FeRuGa in P1 by MACE-MPA-0 (machine-learned potential) -> formation energy -0.08 eV per atom
HgCl2 in Pnma by GW (G0W0 from PBEsol) -> calculated band gap 5.11 eV [observed: band gap = 4.4 eV]